amorphous In-Ga mixed oxide with a molar In-to-Ga ratio of 1:2, O atom (neighbours Ga at 1.86 Å (which has 4 O), Ga at 1.88 Å (4 O), In at 2.10 Å (6 O); 2.23 Å from the defect) at an O vacancy (charge 0; the missing O was bonded to 3 In and 1 Ga; nearest metals In at 1.7 Å, Ga at 2.1 Å, In at 2.3 Å, In at 2.4 Å and Ga at 3.0 Å)
functional: LAK on r²SCAN geometries
remark: such values missed their lab check; a learned potential made the glass
nuclear quadrupole coupling constant C_Q of ¹⁷O: 4.17 MHz
quadrupolar asymmetry parameter η$_Q$: 0.16

amorphous In-Ga mixed oxide with a molar In-to-Ga ratio of 1:5, O atom (bonded to 1 In and 2 Ga; 2.87 Å from the defect) at an O vacancy (charge 0; the missing O was bonded to 3 Ga; nearest metals Ga at 1.4 Å, Ga at 1.7 Å, Ga at 2.8 Å, Ga at 3.1 Å and Ga at 3.3 Å)
functional: HSE06 on r²SCAN geometries
remark: such values missed their lab check; a learned potential made the glass; includes a lasting rearrangement of the glass
nuclear quadrupole coupling constant C_Q of ¹⁷O: 6.42 MHz

amorphous multicomponent oxide with In, Ga and Zn cations in a mole ratio of 2:1:3, O atom (bonded to 1 In and 2 Ga; 2.64 Å from the defect) at an O vacancy with one H 3.7 Å away (charge +1; as H on metal; the missing O was bonded to 3 In and 2 Zn; the metals nearest to the vacant site are Zn at 2.2 Å, In at 2.2 Å, In at 2.3 Å, In at 2.5 Å and Zn at 2.5 Å)
functional: HSE06 on r²SCAN geometries
remark: such values missed their lab check; a learned potential made the glass
nuclear quadrupole coupling constant C_Q of ¹⁷O: 5.22 MHz

amorphous Ga-Zn mixed oxide with a molar Ga-to-Zn ratio of 1:1, O atom (bonded to 2 Ga and 2 Zn; 3.97 Å from the defect) at interstitial H (charge +1; as a hydroxyl; nearest metals Ga at 2.4 Å, Zn at 2.5 Å, Ga at 2.6 Å, Zn at 3.1 Å and Zn at 3.1 Å)
functional: LAK on r²SCAN geometries
remark: such values missed their lab check; a learned potential made the glass; includes a lasting rearrangement of the glass
nuclear quadrupole coupling constant C_Q of ¹⁷O: 2.27 MHz

amorphous multicomponent oxide with In, Ga and Zn cations in a mole ratio of 2:3:1, O atom (bonded to 2 In, 1 Ga and 1 Zn at 1.89 to 2.43 Å), defect-free, quenched sample 8
functional: HSE06 on r²SCAN geometries
remark: such values missed their lab check; a learned potential made the glass
nuclear quadrupole coupling constant C_Q of ¹⁷O: -1.73 MHz

amorphous In-Ga-Zn oxide (In:Ga:Zn = 4:1:1), O atom (bonded to 3 In; to 4 In without the defect; 1.56 Å from the defect) at interstitial H (charge +1; as a hydroxyl; nearest metals Zn at 2.4 Å, Ga at 2.5 Å, In at 2.6 Å, In at 2.8 Å and In at 2.9 Å)
functional: DFT-r2SCAN
remark: such values missed their lab check; a learned potential made the glass
nuclear quadrupole coupling constant C_Q of ¹⁷O: 2.70 MHz
quadrupolar asymmetry parameter η$_Q$: 0.42

amorphous Ga-Zn mixed oxide with a molar Ga-to-Zn ratio of 2:1, O atom (bonded to 2 Ga and 1 Zn; 3.02 Å from the defect) at interstitial H (charge -1; as a hydroxyl; nearest metals Zn at 2.3 Å, Ga at 2.4 Å, Ga at 2.5 Å, Zn at 2.6 Å and Ga at 3.3 Å)
functional: DFT-r2SCAN
remark: such values missed their lab check; a learned potential made the glass; it may ionize in a larger cell; metals trap two of the electrons
nuclear quadrupole coupling constant C_Q of ¹⁷O: 5.23 MHz
quadrupolar asymmetry parameter η$_Q$: 0.30

low-density non-crystalline InGaZnO$_4$ (mass density 5.24 g/cm³), O atom (bonded to 2 Ga and 1 Zn; 3.43 Å from the defect) at an O vacancy (charge +2; the missing O was bonded to 1 In and 2 Ga; nearest metals Ga at 2.0 Å, In at 2.6 Å, Zn at 2.8 Å, Ga at 2.8 Å and Ga at 3.2 Å)
functional: LAK on r²SCAN geometries
remark: such values missed their lab check; a learned potential made the glass; includes a lasting rearrangement of the glass
nuclear quadrupole coupling constant C_Q of ¹⁷O: 4.49 MHz

amorphous-phase In$_2$O$_3$, O atom (bonded to 3 In; 3.16 Å from the defect) at interstitial H (charge -1; as H on metal; nearest metals In at 1.9 Å, In at 2.8 Å, In at 2.8 Å, In at 3.1 Å and In at 3.5 Å)
functional: DFT-r2SCAN
remark: such values missed their lab check; a learned potential made the glass; usually not the lowest form at this charge
nuclear quadrupole coupling constant C_Q of ¹⁷O: 5.39 MHz
quadrupolar asymmetry parameter η$_Q$: 0.80

amorphous In-Ga mixed oxide with a molar In-to-Ga ratio of 2:1, O atom (bonded to 2 In and 2 Ga; 3.76 Å from the defect) at an O vacancy (charge +2; the missing O was bonded to 2 In and 1 Ga; nearest metals Ga at 2.0 Å, In at 2.2 Å, In at 2.6 Å, In at 3.0 Å and Ga at 3.4 Å)
functional: LAK on r²SCAN geometries
remark: such values missed their lab check; a learned potential made the glass
nuclear quadrupole coupling constant C_Q of ¹⁷O: 3.73 MHz

amorphous multicomponent oxide with In, Ga and Zn cations in a mole ratio of 1:4:1, O atom (bonded to 1 In and 2 Ga; 3.09 Å from the defect) at an O vacancy (charge +2; the missing O was bonded to 3 Ga; nearest metals Ga at 1.7 Å, Ga at 2.3 Å, Ga at 2.3 Å, Ga at 3.4 Å and Ga at 3.6 Å)
functional: LAK on r²SCAN geometries
remark: such values missed their lab check; a learned potential made the glass
nuclear quadrupole coupling constant C_Q of ¹⁷O: 5.42 MHz

amorphous In-Ga oxide (In:Ga = 1:1), O atom (bonded to 1 In and 3 Ga at 1.97 to 2.16 Å), defect-free, quenched sample 5
functional: DFT-r2SCAN
remark: such values missed their lab check; a learned potential made the glass
nuclear quadrupole coupling constant C_Q of ¹⁷O: 1.73 MHz
quadrupolar asymmetry parameter η$_Q$: 0.44

amorphous Ga-Zn mixed oxide with a molar Ga-to-Zn ratio of 1:5, O atom (bonded to 1 Ga and 3 Zn; 2.88 Å from the defect) at interstitial H (charge -1; as H on metal; nearest metals Zn at 1.8 Å, Zn at 1.8 Å, Zn at 2.6 Å, Zn at 2.8 Å and Zn at 2.8 Å)
functional: HSE06 on r²SCAN geometries
remark: such values missed their lab check; a learned potential made the glass; usually not the lowest form at this charge
nuclear quadrupole coupling constant C_Q of ¹⁷O: 1.16 MHz

amorphous In-Zn mixed oxide with a molar In-to-Zn ratio of 5:1, O atom (bonded to 3 In; 3.11 Å from the defect) at interstitial H (charge +1; as a hydroxyl; nearest metals In at 2.6 Å, In at 2.7 Å, In at 2.7 Å, In at 2.8 Å and In at 2.8 Å)
functional: HSE06 on r²SCAN geometries
remark: such values missed their lab check; a learned potential made the glass
nuclear quadrupole coupling constant C_Q of ¹⁷O: 5.43 MHz

amorphous Ga-Zn mixed oxide with a molar Ga-to-Zn ratio of 5:1, O atom (bonded to 3 Ga; 3.98 Å from the defect) at an O vacancy (charge 0; the missing O was bonded to 3 Ga; nearest metals Ga at 1.6 Å, Ga at 1.7 Å, Ga at 2.3 Å, Ga at 3.2 Å and Ga at 3.3 Å)
functional: HSE06 on r²SCAN geometries
remark: such values missed their lab check; a learned potential made the glass; includes a lasting rearrangement of the glass
nuclear quadrupole coupling constant C_Q of ¹⁷O: 3.94 MHz

amorphous multicomponent oxide with In, Ga and Zn cations in a mole ratio of 3:1:2, O atom (neighbours Zn at 1.98 Å (which has 5 O), In at 2.06 Å (5 O), In at 2.18 Å (5 O); 3.78 Å from the defect) at an O vacancy with one H 4.4 Å away (charge -1; as H on metal; the missing O was bonded to 3 In; the metals nearest to the vacant site are In at 1.5 Å, In at 2.2 Å, Ga at 2.5 Å, In at 2.7 Å and In at 3.5 Å)
functional: HSE06 on r²SCAN geometries
remark: such values missed their lab check; a learned potential made the glass; it may ionize in a larger cell; metals trap two of the electrons, and in HSE06 such forms are almost never as stable as charge +1; includes a lasting rearrangement of the glass
nuclear quadrupole coupling constant C_Q of ¹⁷O: 5.57 MHz
quadrupolar asymmetry parameter η$_Q$: 0.53

amorphous In-Ga mixed oxide with a molar In-to-Ga ratio of 3:1, O atom (bonded to 2 In and 1 Ga; 2.96 Å from the defect) at interstitial H (charge -1; as H on metal; nearest metals Ga at 1.7 Å, In at 2.3 Å, Ga at 2.9 Å, Ga at 3.2 Å and In at 3.3 Å)
functional: DFT-r2SCAN
remark: such values missed their lab check; a learned potential made the glass; usually not the lowest form at this charge
nuclear quadrupole coupling constant C_Q of ¹⁷O: 4.95 MHz
quadrupolar asymmetry parameter η$_Q$: 0.34

amorphous multicomponent oxide with In, Ga and Zn cations in a mole ratio of 2:1:2, O atom (bonded to 2 In and 2 Zn at 1.92 to 2.21 Å), defect-free, quenched sample 7
functional: HSE06 on r²SCAN geometries
remark: such values missed their lab check; a learned potential made the glass
nuclear quadrupole coupling constant C_Q of ¹⁷O: -3.25 MHz

amorphous In-Zn oxide (In:Zn = 1:5), O atom (neighbours Zn at 1.98 Å (which has 4 O), Zn at 2.01 Å (4 O), Zn at 2.02 Å (4 O), Zn at 2.14 Å (4 O), Zn at 2.24 Å (4 O); 2.37 Å from the defect) at an O vacancy (charge +2; the missing O was bonded to 4 Zn; nearest metals Zn at 1.7 Å, Zn at 2.4 Å, Zn at 2.7 Å, Zn at 2.9 Å and In at 3.1 Å)
functional: HSE06 on r²SCAN geometries
remark: such values missed their lab check; a learned potential made the glass; includes a lasting rearrangement of the glass
nuclear quadrupole coupling constant C_Q of ¹⁷O: 1.71 MHz
quadrupolar asymmetry parameter η$_Q$: 0.72

amorphous multicomponent oxide with In, Ga and Zn cations in a mole ratio of 10:1:1, O atom (bonded to 3 In and 1 Ga; 3.84 Å from the defect) at interstitial H (charge -1; as a hydroxyl; nearest metals In at 2.7 Å, In at 2.8 Å, In at 2.8 Å, In at 3.0 Å and In at 3.0 Å)
functional: HSE06 on r²SCAN geometries
remark: such values missed their lab check; a learned potential made the glass; metals trap two of the electrons, and in HSE06 such forms are almost never as stable as charge +1; includes a lasting rearrangement of the glass
nuclear quadrupole coupling constant C_Q of ¹⁷O: 3.16 MHz

amorphous In-Ga-Zn oxide (In:Ga:Zn = 1:2:1), O atom (bonded to 1 In, 1 Ga and 1 Zn; 3.73 Å from the defect) at interstitial H (charge +1; as a hydroxyl; nearest metals Ga at 2.3 Å, In at 2.6 Å, Ga at 2.8 Å, Ga at 2.8 Å and Ga at 2.9 Å)
functional: DFT-r2SCAN
remark: such values missed their lab check; a learned potential made the glass
nuclear quadrupole coupling constant C_Q of ¹⁷O: 5.44 MHz
quadrupolar asymmetry parameter η$_Q$: 0.03

amorphous multicomponent oxide with In, Ga and Zn cations in a mole ratio of 1:1:2, O atom (bonded to 2 In and 2 Zn; 2.94 Å from the defect) at interstitial H (charge -1; as H on metal; nearest metals Ga at 1.7 Å, In at 1.9 Å, Zn at 2.8 Å, Zn at 2.9 Å and Zn at 3.2 Å)
functional: HSE06 on r²SCAN geometries
remark: such values missed their lab check; a learned potential made the glass; usually not the lowest form at this charge
nuclear quadrupole coupling constant C_Q of ¹⁷O: -2.57 MHz

amorphous In-Zn oxide (In:Zn = 1:2), O atom (bonded to 2 In and 3 Zn; 3.96 Å from the defect) at an O vacancy (charge 0; the missing O was bonded to 2 In and 1 Zn; nearest metals Zn at 1.6 Å, In at 1.7 Å, In at 1.8 Å, In at 3.3 Å and Zn at 3.6 Å)
functional: DFT-r2SCAN
remark: such values missed their lab check; a learned potential made the glass
nuclear quadrupole coupling constant C_Q of ¹⁷O: 2.03 MHz
quadrupolar asymmetry parameter η$_Q$: 0.53

amorphous Ga-Zn mixed oxide with a molar Ga-to-Zn ratio of 1:2, O atom (bonded to 1 Ga and 3 Zn; 2.55 Å from the defect) at an O vacancy (charge +2; the missing O was bonded to 1 Ga and 3 Zn; nearest metals Ga at 2.1 Å, Zn at 2.4 Å, Zn at 2.4 Å, Zn at 2.6 Å and Zn at 3.3 Å)
functional: HSE06 on r²SCAN geometries
remark: such values missed their lab check; a learned potential made the glass; includes a lasting rearrangement of the glass
nuclear quadrupole coupling constant C_Q of ¹⁷O: -1.35 MHz